Relaxed structures from a DFT study of these cases:
- Cu on Ga's site with added H near the interface of amorphous SiO2 on amorphous InGaZnO4
- Cu on Ga's site near the interface of amorphous SiO2 on amorphous InGaZnO4

They can include metastable forms and reference structures, such as a clean host or a free molecule. Learned potentials proposed many of the starting structures, and made any amorphous part.

A periodic cell (CuGa19HIn20O150Si35Zn20, charge -2, net moment 1 μB), relaxed in r2SCAN:
246
Lattice="11 0 0 0 11 0 0 0 26.3236" pbc="T T T"
O 6.905 4.526 0.002
O 4.794 10.294 0.001
O 7.637 9.933 0.135
Si 9.328 10.013 0.101
O 6.75 1.862 0.339
O 9.781 0.498 0.354
O 4.657 3.731 0.524
O 1.54 7.467 0.514
Zn 8.882 2.098 0.605
Zn 0.472 5.745 0.632
Ga 6.312 0.139 0.707
O 2.188 2.508 0.711
O 2.154 10.468 0.781
In 5.411 5.766 0.935
O 9.567 5.998 0.989
O 6.668 7.424 1.157
O 9.988 8.997 1.201
Zn 2.979 3.868 2.021
In 8.658 7.501 1.965
Ga 0.92 8.636 1.968
In 1.945 0.99 2.197
O 9.053 3.189 2.155
O 1.072 4.709 2.222
O 6.122 10.732 2.453
O 4.316 5.347 2.667
Zn 4.701 9.321 2.732
O 2.724 8.399 2.816
Ga 10.683 3.584 2.881
O 6.016 2.787 3.069
O 10.946 7.412 3.113
O 0.786 10.203 3.115
O 0.435 1.96 3.261
O 3.576 10.879 3.264
O 3.143 2.487 3.437
Zn 7.903 2.447 3.496
Zn 3.676 6.938 3.741
O 8.184 8.49 3.705
Ga 5.604 4.444 3.753
O 7.059 5.557 3.928
Zn 7.444 10.236 3.872
In 5.087 1.16 3.978
Zn 0.766 5.855 4.052
Ga 2.311 9.819 4.133
O 8.631 0.734 4.213
O 5.176 8.121 4.21
O 10.33 4.478 4.498
In 10.713 0.55 4.641
In 9.969 8.134 4.848
Zn 6.847 7.329 4.893
O 2.478 6.083 4.965
Ga 2.627 2.19 5.208
O 6.135 10.775 5.212
O 1.843 0.512 5.345
O 7.367 2.963 5.404
O 4.824 4.5 5.414
In 8.3 4.865 5.572
O 2.778 8.954 5.649
O 10.707 9.781 5.761
O 4.349 1.869 5.882
O 8.603 6.914 5.874
Zn 5.019 9.264 5.959
O 0.269 6.905 6.055
O 1.915 3.567 6.233
O 10.239 1.797 6.303
Zn 10.93 3.624 6.28
Ga 3.265 4.935 6.333
In 8.074 1.173 6.36
Ga 2 7.466 6.473
Ga 5.7 3.357 6.657
O 6.179 7.872 6.927
In 2.064 10.439 7.231
O 9.607 4.715 7.278
O 6.846 4.667 7.389
O 3.251 6.418 7.444
O 8.258 10.367 7.355
O 6.234 1.688 7.518
Ga 10.091 6.556 7.509
O 4.249 10.115 7.572
Ga 4.547 0.923 7.675
Zn 10.152 9.733 7.661
O 4.074 3.851 7.871
Ga 7.547 8.719 7.856
O 1.527 8.549 8
O 2.772 1.297 8.079
O 9.271 8.059 8.229
Zn 5.256 6.765 8.315
Zn 10.483 1.64 8.372
O 8.592 2.148 8.405
O 0.413 10.947 8.467
Ga 2.467 3.018 8.551
Ga 8.015 3.972 8.663
O 0.438 6.092 8.757
O 0.638 3.221 8.867
Ga 6.921 1.379 9.302
In 2.148 7.128 9.448
O 6.873 9.074 9.544
O 5.076 0.753 9.607
O 4.157 7.84 9.579
Ga 10.756 4.672 9.699
O 6.678 3.177 9.847
Zn 4.954 4.143 9.782
O 8.947 4.938 9.906
In 4.84 9.699 9.87
O 5.822 5.866 10.052
Zn 1.046 9.984 10.183
O 3.251 3.147 10.296
O 3.102 5.81 10.742
O 7.672 0.604 10.779
In 8.499 9.566 10.813
O 10.35 10.572 10.85
O 2.946 10.345 10.893
O 1.36 8.248 11.128
In 3.458 1.315 11.247
Ga 4.66 6.732 11.245
O 9.237 7.557 11.312
O 0.397 5.022 11.41
Cu 7.995 5.988 11.352
O 9.665 2.561 11.455
Zn 2.22 4.299 11.531
In 7.572 2.526 11.765
Ga 10.618 1.058 11.907
O 1.35 1.741 12.009
O 5.445 2.113 12.132
O 4.769 8.509 12.082
In 0.106 7.023 12.31
H 7.141 6.792 12.399
O 7.505 4.443 12.498
Zn 10.178 4.017 12.612
O 7.512 9.504 12.682
In 2.713 8.986 12.761
O 4.532 5.778 13.071
Zn 8.375 7.808 13.237
O 9.942 0.106 13.436
O 3.528 1.09 13.43
O 2.123 6.927 13.423
O 2.43 4.229 13.482
Zn 7.93 0.154 13.618
Si 5.098 1.513 13.624
Ga 5.775 9.213 13.555
O 9.991 5.667 13.669
O 10.231 8.405 13.709
O 5.941 0.124 13.827
O 1.309 10.073 13.811
In 6.039 4.45 13.924
Si 3.078 5.689 13.881
O 8.152 2.044 13.998
In 1.808 2.21 14.043
O 10.745 2.803 14.112
Si 10.762 9.865 14.152
O 6.809 8.054 14.63
O 4.071 9.207 14.559
O 5.319 2.691 14.675
Si 9.368 2.565 14.949
Si 9.665 5.49 15.247
O 8.953 4.047 15.508
O 3.384 5.708 15.484
O 6.274 5.566 15.564
O 10.312 10.038 15.725
O 8.674 6.668 15.752
Si 7.056 6.925 15.77
O 2.026 2.117 16.035
O 0.047 5.565 16.093
Si 4.006 9.723 16.102
O 9.666 1.576 16.204
O 5.316 10.627 16.364
O 2.704 10.586 16.51
O 7.86 10.763 16.565
Si 9.462 0.033 16.653
O 4.435 3.786 17.009
Si 3.596 5.151 16.986
Si 2.434 1.067 17.149
O 6.624 7.529 17.21
O 4.135 8.501 17.152
Si 6.476 0.199 17.291
O 6.304 1.807 17.407
O 2.109 4.92 17.629
Si 0.593 5.476 17.593
Si 4.96 2.575 17.912
Si 5.183 7.555 17.933
O 3.764 1.493 18.005
O 4.415 6.14 17.988
O 0.594 6.98 18.228
O 9.923 10.79 18.182
O 1.273 0.968 18.277
O 10.598 4.552 18.493
O 6.395 10.58 18.796
Si 10.904 0.725 19.058
O 10.053 2.082 19.315
O 5.356 3.148 19.385
O 5.598 8.117 19.414
O 2.591 8.13 19.609
Si 1.151 7.383 19.675
Si 10.342 3.593 19.762
Si 5.802 9.643 19.957
O 3.119 3.998 20.448
O 0.138 8.391 20.442
O 4.29 10.019 20.436
O 0.237 0.032 20.474
O 1.346 6.038 20.543
O 0.654 3.526 20.692
Si 4.705 3.863 20.655
O 9.121 4.142 20.702
O 5.24 5.382 20.86
Si 3.296 8.833 20.898
Si 1.775 4.589 21.087
Si 0.558 9.703 21.313
O 6.704 9.774 21.286
O 2.116 9.551 21.735
O 4.009 7.66 21.782
O 4.998 2.999 21.989
Si 4.994 6.413 22.079
Si 8.832 3.942 22.282
O 6.465 6.95 22.424
O 7.573 2.966 22.502
O 1.916 4.75 22.682
O 10.771 9.78 22.697
O 8.879 7.991 22.84
Si 6.722 10.335 22.822
O 6.058 0.811 22.909
Si 6.125 2.413 22.983
O 10.175 3.415 23.006
O 8.504 5.366 23.04
Si 7.828 6.845 23.239
O 8.3 10.555 23.168
O 4.376 5.551 23.331
Si 9.409 9.417 23.433
Si 2.919 5.064 23.896
O 6.044 9.318 23.85
O 5.804 2.921 24.485
Si 10.59 3.414 24.582
O 2.37 6.351 24.722
O 0.764 2.328 24.805
O 2.974 3.69 24.76
O 7.563 6.89 24.843
O 9.718 9.317 25.004
O 3.033 0.927 25.086
O 2.849 9.075 25.074
O 10.928 4.902 25.18
O 9.157 3.134 25.324
Si 2.274 2.359 25.424
In 8.722 5.234 25.646
Si 2.754 7.572 25.724
In 6.181 8.429 25.671
Si 3.189 10.48 25.874
Si 5.972 3.196 26.074
O 4.304 7.262 26.208

A periodic cell (CuGa19HIn20O150Si35Zn20, charge -2, net moment 1 μB), relaxed in r2SCAN:
246
Lattice="11 0 0 0 11 0 0 0 26.3236" pbc="T T T"
O 7.655 9.931 0.131
Si 9.347 10.007 0.1
O 6.769 1.858 0.329
O 9.803 0.491 0.357
O 4.676 3.726 0.519
O 1.555 7.463 0.511
Zn 8.9 2.091 0.593
Zn 0.488 5.739 0.628
Ga 6.329 0.136 0.701
O 2.205 2.503 0.708
O 2.184 10.468 0.778
In 5.423 5.763 0.926
O 9.582 5.99 0.983
O 6.682 7.42 1.149
O 10.002 8.985 1.197
Zn 2.992 3.862 2.018
In 8.67 7.491 1.959
Ga 0.932 8.623 1.971
O 9.069 3.176 2.146
In 1.959 0.981 2.195
O 1.085 4.699 2.217
O 6.128 10.721 2.444
O 4.327 5.344 2.657
Zn 4.704 9.312 2.728
O 2.735 8.389 2.819
Ga 10.697 3.57 2.874
O 6.029 2.777 3.048
O 10.959 7.399 3.113
O 0.801 10.194 3.107
O 0.454 1.951 3.268
O 3.586 10.869 3.273
O 3.158 2.479 3.434
Zn 7.917 2.424 3.48
Ga 5.615 4.433 3.736
Zn 3.691 6.931 3.747
O 8.198 8.475 3.702
O 7.069 5.547 3.919
Zn 7.456 10.22 3.856
In 5.101 1.155 3.967
Zn 0.779 5.841 4.047
Ga 2.317 9.809 4.139
O 8.649 0.711 4.19
O 5.189 8.119 4.21
O 10.341 4.466 4.487
In 10.721 0.529 4.639
Zn 6.862 7.322 4.89
In 9.98 8.111 4.852
O 2.487 6.068 4.965
Ga 2.636 2.173 5.202
O 6.163 10.782 5.205
O 1.851 0.498 5.346
O 7.371 2.927 5.381
O 4.827 4.478 5.392
In 8.306 4.844 5.558
O 2.79 8.938 5.653
O 10.751 9.751 5.753
O 4.359 1.853 5.878
O 8.615 6.895 5.874
Zn 5.04 9.278 5.956
O 0.283 6.89 6.067
O 1.916 3.546 6.234
In 8.057 1.139 6.347
O 10.23 1.774 6.295
Zn 10.93 3.598 6.263
Ga 3.274 4.915 6.319
Ga 2.011 7.453 6.484
Ga 5.704 3.321 6.626
O 6.201 7.883 6.909
In 2.073 10.419 7.236
O 6.862 4.628 7.333
O 9.622 4.693 7.258
O 8.29 10.32 7.297
O 3.278 6.401 7.436
O 6.235 1.667 7.532
Ga 10.109 6.527 7.519
Zn 10.164 9.695 7.646
O 4.258 10.113 7.573
Ga 4.543 0.921 7.692
O 4.064 3.823 7.845
Ga 7.563 8.708 7.865
O 1.567 8.525 8.021
O 2.762 1.286 8.075
Zn 5.229 6.764 8.231
O 9.281 8.026 8.255
Zn 10.473 1.616 8.354
O 8.583 2.118 8.409
Ga 2.432 3.012 8.519
O 0.406 10.922 8.455
Ga 8.013 3.948 8.625
O 0.468 6.074 8.771
O 0.605 3.207 8.862
Ga 6.912 1.38 9.338
In 2.2 7.111 9.478
O 6.89 9.135 9.54
O 5.059 0.764 9.628
O 4.227 7.828 9.582
Zn 4.914 4.118 9.737
Ga 10.733 4.666 9.705
O 6.671 3.187 9.832
O 8.914 4.992 9.834
O 5.866 5.804 9.877
In 4.824 9.712 9.899
Zn 1.009 9.98 10.174
O 3.207 3.161 10.268
O 3.225 5.818 10.756
O 10.313 10.59 10.843
O 7.648 0.65 10.85
In 8.46 9.601 10.864
O 2.891 10.36 10.852
Cu 7.678 6.146 10.966
O 1.321 8.235 11.111
In 3.397 1.329 11.227
Ga 4.834 6.75 11.237
O 9.63 2.624 11.431
O 0.38 5.041 11.411
Zn 2.231 4.358 11.518
O 9.069 7.511 11.469
In 7.535 2.64 11.772
H 6.605 6.981 11.795
Ga 10.575 1.109 11.876
O 1.31 1.769 11.985
O 5.422 2.186 12.128
O 4.731 8.628 12.059
In 0.074 7.027 12.308
O 7.509 4.562 12.525
Zn 10.074 4.093 12.608
In 2.695 8.998 12.746
O 7.52 9.548 12.75
O 4.554 5.814 13.104
Zn 8.43 7.878 13.333
O 9.938 0.166 13.424
O 3.497 1.129 13.393
O 2.121 6.952 13.41
O 2.433 4.265 13.466
Ga 5.758 9.245 13.54
Zn 7.902 0.242 13.602
Si 5.065 1.555 13.604
O 9.969 5.728 13.694
O 10.288 8.466 13.695
O 5.907 0.165 13.81
O 1.33 10.151 13.782
In 6.038 4.461 13.944
Si 3.088 5.722 13.874
O 8.135 2.111 14.013
In 1.778 2.258 14.016
O 10.721 2.868 14.093
Si 10.787 9.939 14.132
O 6.774 7.871 14.453
O 4.085 9.201 14.573
O 5.277 2.709 14.682
Si 9.365 2.616 14.956
Si 9.662 5.533 15.274
O 8.962 4.09 15.543
O 3.374 5.739 15.483
O 6.295 5.502 15.644
Si 7.027 6.896 15.74
O 10.335 10.091 15.706
O 8.658 6.709 15.774
O 2.01 2.171 16.012
O 0.047 5.619 16.107
Si 3.995 9.751 16.101
O 9.671 1.616 16.201
O 5.332 10.614 16.369
O 2.703 10.647 16.456
O 7.871 10.789 16.548
Si 9.472 0.07 16.641
O 4.43 3.815 17.012
Si 3.597 5.181 16.98
Si 2.429 1.116 17.117
O 6.547 7.647 17.089
O 4.057 8.556 17.189
Si 6.487 0.218 17.283
O 6.303 1.825 17.384
O 2.115 4.951 17.636
Si 0.6 5.506 17.604
Si 4.963 2.596 17.896
Si 5.153 7.61 17.903
O 3.761 1.519 17.978
O 4.425 6.177 17.969
O 9.929 10.813 18.169
O 1.273 1.001 18.251
O 0.597 7.003 18.25
O 10.607 4.569 18.494
O 6.418 10.615 18.796
Si 10.915 0.744 19.046
O 10.059 2.095 19.316
O 5.368 3.155 19.375
O 5.629 8.142 19.376
O 2.608 8.137 19.628
Si 1.167 7.395 19.695
Si 10.353 3.606 19.76
Si 5.826 9.661 19.945
O 3.131 3.999 20.441
O 4.314 10.028 20.432
O 0.266 0.042 20.455
O 0.157 8.401 20.465
Si 4.719 3.87 20.645
O 1.363 6.044 20.554
O 0.667 3.533 20.687
O 9.135 4.157 20.703
O 5.246 5.391 20.852
Si 3.319 8.849 20.906
Si 1.791 4.591 21.086
Si 0.581 9.725 21.315
O 6.728 9.774 21.275
O 2.14 9.575 21.74
O 4.04 7.677 21.785
O 5.017 3.006 21.98
Si 5.013 6.419 22.076
Si 8.851 3.947 22.282
O 6.491 6.945 22.415
O 7.589 2.973 22.499
O 1.937 4.743 22.681
O 10.787 9.812 22.695
O 8.904 7.998 22.833
Si 6.738 10.335 22.812
O 6.074 0.813 22.891
Si 6.14 2.415 22.974
O 10.194 3.414 23
O 8.53 5.37 23.047
Si 7.852 6.852 23.235
O 8.314 10.559 23.168
O 4.394 5.557 23.328
Si 9.428 9.426 23.429
O 6.059 9.316 23.838
Si 2.938 5.064 23.894
O 5.816 2.915 24.477
Si 10.609 3.412 24.576
O 2.385 6.351 24.716
O 0.784 2.327 24.799
O 2.993 3.692 24.76
O 7.584 6.899 24.838
O 9.739 9.318 24.999
O 3.052 0.927 25.079
O 2.863 9.074 25.068
O 10.946 4.899 25.174
O 9.176 3.13 25.317
Si 2.293 2.359 25.42
In 8.739 5.232 25.636
Si 2.767 7.572 25.719
In 6.196 8.431 25.663
Si 3.21 10.48 25.865
Si 5.989 3.192 26.066
O 4.318 7.263 26.202
O 6.919 4.525 26.309
O 4.816 10.292 26.307

A periodic cell (CuGa19HIn20O150Si35Zn20, charge -1), relaxed in r2SCAN:
246
Lattice="11 0 0 0 11 0 0 0 26.3236" pbc="T T T"
O 4.791 10.283 0.022
Si 9.337 10.029 0.105
O 7.644 9.936 0.15
O 9.789 0.507 0.397
O 6.748 1.861 0.358
O 1.547 7.46 0.52
Zn 8.869 2.102 0.605
O 4.66 3.726 0.551
Zn 0.468 5.742 0.623
Ga 6.313 0.135 0.717
O 2.184 2.494 0.727
O 2.156 10.445 0.798
In 5.411 5.77 0.923
O 9.56 5.989 0.987
O 6.655 7.437 1.158
O 10.002 8.998 1.193
In 8.652 7.515 1.925
Ga 0.926 8.65 1.95
Zn 2.99 3.86 2.005
In 1.939 0.98 2.204
O 9.062 3.164 2.177
O 1.074 4.698 2.221
O 6.105 10.728 2.467
O 4.316 5.355 2.666
Zn 4.67 9.323 2.707
O 2.728 8.403 2.83
Ga 10.692 3.566 2.883
O 6.028 2.776 3.079
O 10.964 7.416 3.104
O 0.788 10.21 3.119
O 0.476 1.97 3.328
O 3.564 10.883 3.3
Zn 7.908 2.418 3.507
O 3.17 2.498 3.454
Ga 5.588 4.432 3.738
Zn 3.683 6.939 3.739
O 8.183 8.477 3.69
O 7.044 5.543 3.925
Zn 7.441 10.225 3.86
In 5.087 1.161 3.985
Zn 0.773 5.847 4.002
O 8.633 0.712 4.216
O 5.174 8.142 4.218
Ga 2.298 9.809 4.151
O 10.334 4.473 4.497
In 10.703 0.527 4.656
In 9.963 8.106 4.83
Zn 6.85 7.329 4.851
O 2.469 6.074 4.961
Ga 2.627 2.172 5.199
O 6.165 10.807 5.238
O 1.841 0.507 5.385
O 7.345 2.927 5.435
O 4.816 4.474 5.407
In 8.283 4.851 5.538
O 2.79 8.949 5.672
O 10.767 9.73 5.735
O 4.34 1.846 5.923
O 8.591 6.904 5.879
Zn 5.039 9.296 5.944
O 0.254 6.884 6.061
Zn 10.91 3.585 6.245
O 10.197 1.771 6.314
O 1.919 3.525 6.293
Ga 3.258 4.921 6.3
In 8.014 1.117 6.373
Ga 1.972 7.461 6.459
Ga 5.702 3.333 6.656
O 6.182 7.885 6.914
O 9.577 4.669 7.242
In 2.089 10.422 7.244
O 8.301 10.282 7.264
O 6.834 4.657 7.384
O 3.24 6.405 7.424
Ga 10.073 6.511 7.504
O 6.221 1.685 7.613
Zn 10.173 9.669 7.615
O 4.279 10.105 7.613
Ga 4.557 0.918 7.719
O 4.065 3.859 7.869
Ga 7.568 8.689 7.85
O 1.538 8.524 8.022
O 2.794 1.257 8.199
Zn 5.098 6.853 8.15
Zn 10.463 1.59 8.349
O 9.275 8.013 8.266
O 0.411 10.907 8.427
O 8.563 2.063 8.46
Ga 2.418 3.024 8.456
Ga 8.072 3.928 8.576
O 0.436 6.022 8.728
O 0.606 3.168 8.854
In 2.116 7.069 9.445
Ga 6.905 1.41 9.456
O 6.885 9.148 9.525
O 4.164 7.792 9.583
O 5.079 0.743 9.733
Ga 10.733 4.614 9.708
O 6.67 3.248 9.841
Zn 4.892 4.061 9.755
O 8.937 4.858 9.881
In 4.825 9.672 9.879
O 5.774 5.873 10.079
Zn 0.975 9.888 10.108
O 3.197 3.135 10.248
H 6.71 5.728 10.312
O 3.173 5.742 10.663
In 8.475 9.573 10.828
O 2.872 10.264 10.821
O 10.306 10.579 10.764
O 7.701 0.729 10.993
In 3.232 1.257 11.06
O 1.346 8.206 11.116
Ga 4.574 6.76 11.319
O 9.736 2.671 11.442
O 0.469 5.063 11.361
O 9.237 7.636 11.446
Zn 2.266 4.29 11.527
In 7.687 2.899 11.741
Ga 10.552 1.067 11.825
Cu 8.223 6.17 11.831
O 1.279 1.749 11.956
O 4.745 8.532 12.054
O 5.633 2.51 12.28
In 0.124 7.029 12.347
O 7.339 4.764 12.552
Zn 10.511 3.971 12.666
O 7.491 9.489 12.684
In 2.672 9.046 12.759
O 4.476 5.798 13.073
Zn 7.844 0.354 13.232
O 3.565 1.174 13.152
O 9.878 0.134 13.345
O 2.118 6.97 13.423
Si 5.103 1.604 13.537
O 2.371 4.245 13.477
Zn 8.472 7.997 13.484
Ga 5.753 9.265 13.53
O 5.905 0.186 13.646
O 10.149 5.627 13.674
O 10.355 8.473 13.759
O 1.312 10.274 13.755
O 8.15 2.182 13.913
In 5.888 4.338 13.948
Si 3.029 5.702 13.898
In 1.834 2.113 14.004
Si 10.772 9.991 14.13
O 10.784 2.747 14.159
O 6.692 7.953 14.514
O 4.045 9.278 14.512
O 5.133 2.611 14.778
Si 9.351 2.602 14.933
Si 9.687 5.518 15.224
O 8.978 4.09 15.49
O 3.355 5.703 15.488
O 6.257 5.477 15.56
O 8.63 6.712 15.557
Si 6.988 6.864 15.692
O 10.336 10.165 15.693
O 2.086 2.117 15.98
O 0.004 5.658 16.143
Si 4.011 9.76 16.077
O 9.559 1.631 16.209
O 5.332 10.658 16.289
O 2.702 10.6 16.498
O 7.851 10.739 16.591
Si 9.431 0.081 16.654
Si 3.563 5.165 17.006
Si 2.447 1.088 17.133
O 4.41 3.811 17.051
O 6.609 7.504 17.129
O 4.154 8.526 17.103
Si 6.463 0.22 17.273
O 6.304 1.829 17.39
O 2.075 4.941 17.637
Si 0.563 5.511 17.634
Si 4.961 2.585 17.918
Si 5.187 7.572 17.898
O 3.773 1.49 17.997
O 4.386 6.177 17.977
O 1.259 1.035 18.229
O 9.932 10.821 18.166
O 0.573 7.005 18.277
O 10.573 4.567 18.512
O 6.338 10.61 18.776
Si 10.917 0.75 19.046
O 10.049 2.089 19.332
O 5.362 3.138 19.398
O 5.622 8.135 19.367
O 2.587 8.139 19.635
Si 1.147 7.395 19.721
Si 10.33 3.601 19.782
Si 5.795 9.654 19.944
O 0.299 0.038 20.439
O 3.117 4.003 20.432
O 4.288 10.012 20.445
O 0.136 8.4 20.489
O 1.348 6.044 20.576
O 0.65 3.535 20.7
Si 4.702 3.864 20.658
O 9.11 4.148 20.723
O 5.238 5.382 20.866
Si 3.298 8.834 20.925
Si 1.78 4.587 21.095
Si 0.572 9.729 21.325
O 6.707 9.78 21.268
O 4.025 7.66 21.793
O 2.123 9.553 21.77
O 4.98 3.009 22.003
Si 5.005 6.409 22.091
Si 8.827 3.947 22.302
O 6.481 6.944 22.427
O 7.555 2.99 22.53
O 1.938 4.722 22.69
O 10.758 9.849 22.69
O 8.893 8.009 22.848
Si 6.71 10.34 22.807
O 6.044 0.815 22.888
Si 6.107 2.416 22.989
O 10.17 3.406 23.016
O 8.524 5.377 23.072
Si 7.843 6.861 23.246
O 8.282 10.568 23.172
O 4.389 5.551 23.349
Si 9.408 9.447 23.429
O 6.029 9.325 23.839
Si 2.931 5.053 23.905
O 5.78 2.895 24.502
Si 10.591 3.407 24.589
O 2.369 6.341 24.724
O 0.764 2.321 24.817
O 2.978 3.687 24.786
O 7.571 6.911 24.851
O 9.727 9.354 25.001
O 3.031 0.918 25.107
O 2.847 9.07 25.078
O 10.931 4.895 25.184
O 9.157 3.132 25.333
Si 2.273 2.352 25.434
In 8.721 5.234 25.63
Si 2.753 7.564 25.72
In 6.178 8.437 25.658
Si 3.187 10.468 25.883
Si 5.966 3.189 26.082
O 4.305 7.261 26.205
O 6.897 4.526 26.312

A periodic cell (CuGa19HIn20O150Si35Zn20, charge -1), relaxed in r2SCAN:
246
Lattice="11 0 0 0 11 0 0 0 26.3236" pbc="T T T"
O 6.883 4.564 0.001
O 4.763 10.31 0.05
Si 9.325 10.088 0.111
O 7.633 9.984 0.171
O 9.77 0.564 0.432
O 6.728 1.907 0.394
O 1.545 7.49 0.518
Zn 8.844 2.158 0.637
O 4.645 3.771 0.572
Zn 0.465 5.786 0.6
Ga 6.289 0.174 0.725
O 2.165 2.522 0.72
O 2.112 10.461 0.796
In 5.416 5.811 0.965
O 9.562 6.033 0.997
O 6.671 7.471 1.157
O 10.009 9.043 1.173
In 8.662 7.571 1.933
Ga 0.906 8.716 1.924
Zn 2.987 3.897 1.989
In 1.887 1.018 2.192
O 9.029 3.256 2.194
O 1.062 4.747 2.207
O 6.058 10.804 2.48
O 4.287 5.413 2.688
Zn 4.614 9.396 2.684
O 2.683 8.464 2.829
Ga 10.678 3.633 2.875
O 10.932 7.477 3.099
O 0.725 10.26 3.124
O 5.996 2.863 3.15
O 0.424 2.021 3.303
O 3.509 10.937 3.302
O 3.126 2.538 3.428
Zn 7.856 2.532 3.521
Zn 3.644 7.008 3.746
O 8.177 8.602 3.656
Ga 5.556 4.523 3.793
O 7.017 5.64 3.875
Zn 7.409 10.329 3.864
In 5.026 1.226 3.99
Zn 0.776 5.916 3.951
Ga 2.237 9.869 4.148
O 5.128 8.229 4.202
O 8.553 0.859 4.253
O 10.35 4.543 4.502
In 10.637 0.631 4.665
Zn 6.832 7.439 4.81
In 9.956 8.197 4.822
O 2.415 6.149 4.955
Ga 2.554 2.215 5.169
O 6.146 10.908 5.255
O 1.756 0.558 5.365
In 8.397 4.986 5.393
O 4.775 4.599 5.458
O 7.297 3.182 5.566
O 2.675 9.017 5.685
O 8.551 7.008 5.806
O 10.603 9.858 5.768
O 4.26 1.905 5.893
Zn 5.029 9.355 5.922
O 0.222 7.012 6.12
O 1.833 3.581 6.206
O 10.111 1.861 6.331
Ga 3.144 4.95 6.281
In 7.938 1.265 6.393
Zn 10.85 3.663 6.374
Ga 1.946 7.531 6.517
Ga 5.653 3.517 6.739
O 6.183 7.963 6.851
In 1.996 10.479 7.24
O 9.458 4.825 7.263
O 3.213 6.434 7.4
O 8.135 10.465 7.45
Ga 4.515 0.958 7.649
O 6.129 1.845 7.597
Ga 10.097 6.605 7.573
Zn 10.02 9.846 7.638
O 4.257 10.137 7.557
O 6.525 4.94 7.694
O 3.943 3.897 7.887
Ga 7.517 8.754 7.853
Zn 5.273 6.61 7.987
O 2.75 1.258 8.139
O 9.25 8.111 8.236
O 1.627 8.588 8.161
Zn 10.336 1.656 8.392
O 8.466 2.264 8.446
O 0.326 10.987 8.438
Ga 2.38 2.992 8.499
O 0.558 3.225 8.742
Ga 7.932 4.121 8.709
O 0.5 6.074 8.749
Ga 6.843 1.477 9.403
In 2.334 6.968 9.434
O 4.387 7.608 9.488
O 6.875 8.96 9.592
O 5.062 0.699 9.658
Ga 10.783 4.651 9.696
In 4.795 9.595 9.727
Zn 4.809 4.083 9.816
O 6.583 3.318 9.93
O 9.008 4.888 9.953
Zn 0.996 9.698 10.017
H 6.67 7.165 10.242
O 3.135 3.006 10.265
O 3.557 5.526 10.605
O 6.429 6.318 10.673
O 2.903 10.152 10.747
O 7.707 0.667 10.814
In 8.477 9.562 10.845
O 10.389 10.406 10.829
In 3.273 1.135 11.087
O 1.467 8.028 11.093
O 0.574 4.977 11.348
O 9.767 2.509 11.441
Ga 4.792 6.699 11.436
O 9.25 7.562 11.469
Zn 2.369 4.253 11.554
Cu 8.238 5.978 11.737
In 7.707 2.667 11.796
Ga 10.623 0.926 11.857
O 1.334 1.61 11.99
O 4.747 8.492 12.078
O 5.653 2.347 12.277
In 0.157 6.948 12.329
Zn 10.458 3.899 12.607
O 7.606 4.509 12.726
O 7.549 9.451 12.729
In 2.721 8.938 12.759
O 4.594 5.716 13.144
O 3.603 1.045 13.19
O 9.949 0.018 13.399
O 2.208 6.858 13.396
Zn 8.502 7.852 13.4
O 2.49 4.161 13.489
Ga 5.784 9.182 13.545
Zn 7.936 0.172 13.585
Si 5.137 1.493 13.568
O 5.957 0.091 13.733
O 10.252 5.534 13.676
O 10.39 8.347 13.78
O 1.369 10.116 13.787
Si 3.125 5.622 13.929
O 8.213 2.031 14.022
In 1.888 2.069 14.009
In 6.025 4.231 14.002
O 10.837 2.688 14.122
Si 10.829 9.851 14.168
O 6.734 7.816 14.458
O 4.101 9.187 14.555
O 5.18 2.529 14.787
Si 9.451 2.524 14.964
Si 9.762 5.443 15.216
O 9.072 4.009 15.52
O 3.397 5.661 15.525
O 8.684 6.62 15.542
O 6.313 5.388 15.62
Si 7.047 6.781 15.684
O 10.376 10.039 15.731
O 2.125 2.059 15.99
O 0.072 5.615 16.144
Si 4.059 9.698 16.105
O 9.726 1.553 16.231
O 5.376 10.604 16.327
O 2.747 10.541 16.512
O 7.905 10.752 16.551
Si 9.507 0.013 16.672
Si 3.612 5.131 17.041
Si 2.482 1.029 17.143
O 4.421 3.753 17.073
O 6.666 7.482 17.096
O 4.201 8.48 17.152
Si 6.517 0.19 17.28
O 6.332 1.794 17.421
Si 0.601 5.494 17.645
O 2.123 4.952 17.689
Si 4.979 2.537 17.946
Si 5.264 7.526 17.905
O 3.8 1.433 18.021
O 4.477 6.123 17.997
O 1.284 0.971 18.231
O 9.956 10.765 18.201
O 0.564 6.992 18.281
O 10.61 4.542 18.516
O 6.438 10.562 18.777
Si 10.941 0.721 19.056
O 10.081 2.069 19.321
O 5.362 3.101 19.428
O 5.715 8.09 19.371
O 2.591 8.105 19.622
Si 1.139 7.388 19.721
Si 10.355 3.578 19.783
Si 5.847 9.618 19.934
O 3.132 4.049 20.44
O 4.321 9.971 20.378
O 0.318 0.048 20.47
O 0.149 8.414 20.489
O 1.313 6.042 20.592
O 0.669 3.517 20.715
Si 4.71 3.859 20.674
O 9.123 4.124 20.71
O 5.295 5.359 20.888
Si 3.32 8.815 20.89
Si 1.779 4.594 21.105
Si 0.604 9.729 21.335
O 6.712 9.781 21.284
O 2.164 9.551 21.746
O 4.042 7.644 21.766
O 4.949 3.005 22.028
Si 5.028 6.405 22.089
Si 8.821 3.968 22.291
O 6.486 6.977 22.441
O 7.531 3.037 22.533
O 1.939 4.735 22.7
O 10.807 9.84 22.713
Si 6.737 10.368 22.809
O 6.062 0.837 22.902
O 8.904 8.045 22.855
Si 6.098 2.438 23.006
O 10.15 3.416 23.022
O 8.539 5.411 23.035
O 8.317 10.61 23.13
Si 7.859 6.887 23.241
O 4.397 5.56 23.35
Si 9.428 9.484 23.424
Si 2.94 5.066 23.908
O 6.072 9.364 23.863
O 5.773 2.914 24.521
Si 10.574 3.434 24.592
O 2.383 6.352 24.736
O 0.749 2.349 24.815
O 2.981 3.698 24.787
O 7.591 6.93 24.848
O 9.711 9.427 25.003
O 3.008 0.932 25.112
O 2.844 9.088 25.08
O 10.916 4.926 25.178
Si 2.257 2.373 25.429
O 9.145 3.165 25.351
In 8.713 5.266 25.651
Si 2.759 7.583 25.726
In 6.192 8.457 25.665
Si 3.163 10.486 25.892
Si 5.949 3.23 26.098
O 4.31 7.292 26.22
